Relaxed structures from a DFT study of the aqueous cleavage of the Si-Ge bond of SiH2(OH)-GeH3 (a cluster model of SiGe) by F⁻ with NH4⁺; 3 further explicit waters, its parts already together

They can include metastable forms and fragments. Learned potentials proposed many of the starting structures.

The reactants' complex (1 F, 1 Ge, 16 H, 1 N, 4 O and 1 Si atoms, singlet), relaxed in B3LYP-D4 in a continuum of water:
24
pbc="F F F"
O -0.94 0.18 1.523
Si -2.41 -0.424 1.066
Ge -2.507 -1.072 -1.238
F 1.153 -1.222 1.452
N 2.608 0.981 1.37
O 0.818 0.968 -2.164
O 1.354 -1.511 -1.13
O 0.363 2.293 0.225
H -0.124 -0.423 1.509
H -3.396 0.66 1.306
H -2.785 -1.595 1.907
H -2.115 0.087 -2.179
H -1.583 -2.269 -1.55
H -3.949 -1.498 -1.599
H 1.9 1.637 0.965
H 2.924 1.322 2.283
H 3.415 0.909 0.741
H 2.13 0.039 1.467
H -0.032 0.881 -2.621
H 1.004 0.059 -1.812
H 0.625 -2.085 -1.408
H 1.266 -1.448 -0.139
H 0.491 1.891 -0.668
H -0.207 1.643 0.692

The products' complex (1 F, 1 Ge, 16 H, 1 N, 4 O and 1 Si atoms, singlet), relaxed in B3LYP-D4 in a continuum of water:
24
pbc="F F F"
O 0.101 1.397 0.244
Si -0.768 2.442 -0.579
Ge -1.431 -1.584 -2.025
F -0.548 2.248 -2.197
N -0.685 -0.712 1.683
O 1.947 -0.203 -0.834
O 1.632 -2.224 0.985
O 1.941 1.977 2.106
H -0.314 -0.951 -2.873
H -0.377 3.858 -0.346
H -2.234 2.28 -0.399
H -0.813 -2.54 -0.991
H -2.217 -0.48 -1.3
H -2.384 -2.371 -2.944
H -1.568 -1.122 1.364
H -0.458 0.167 1.114
H 0.091 -1.393 1.533
H -0.761 -0.483 2.678
H 1.252 0.425 -0.485
H 1.605 -0.491 -1.694
H 1.431 -3.046 0.513
H 1.807 -1.555 0.274
H 1.241 1.811 1.417
H 1.514 2.554 2.756

An intermediate (1 F, 1 Ge, 16 H, 1 N, 4 O and 1 Si atoms, singlet), relaxed in B3LYP-D4 in a continuum of water:
24
pbc="F F F"
O -1.84 -1.935 -0.276
Si -1.788 -0.24 -0.875
Ge 0.261 -0.45 -2.119
F -1.767 1.556 -1.392
N 1.844 -0.312 1.42
O -0.039 3.206 -0.275
O 0.194 -2.561 1.328
O 0.347 1.951 2.122
H -1.939 -2.602 -0.972
H -1.753 0.247 0.527
H -3.073 -0.347 -1.622
H 0.094 -0.052 -3.611
H 1.378 0.485 -1.581
H 0.876 -1.875 -2.125
H 2.599 -0.456 2.097
H 1.273 0.526 1.699
H 1.235 -1.169 1.379
H 2.252 -0.143 0.494
H 0.776 3.155 -0.796
H -0.674 2.601 -0.735
H 0.653 -3.318 0.935
H -0.57 -2.368 0.709
H 0.199 2.43 1.265
H -0.538 1.672 2.403

An intermediate (1 F, 1 Ge, 16 H, 1 N, 4 O and 1 Si atoms, singlet), relaxed in B3LYP-D4 in a continuum of water:
24
pbc="F F F"
O 2.102 0.545 -0.008
Si 2.34 2.017 0.651
Ge 0.161 0.351 -2.596
F 1.019 2.446 1.515
N -2.473 -0.227 0.114
O -0.891 0.352 2.375
O -0.937 -2.513 -0.534
O 0.876 -1.54 1.34
H 1.537 0.496 -0.866
H 2.497 3.072 -0.367
H 3.444 1.932 1.621
H -0.326 -1.131 -2.966
H -1.318 0.939 -2.433
H 0.349 0.822 -4.106
H -3.475 -0.335 0.295
H -2.044 -1.143 -0.161
H -1.977 0.108 0.974
H -2.33 0.441 -0.655
H -0.389 1.17 2.227
H -0.25 -0.363 2.152
H -0.226 -2.262 0.1
H -0.614 -2.208 -1.401
H 1.437 -0.87 0.885
H 1.487 -2.1 1.843
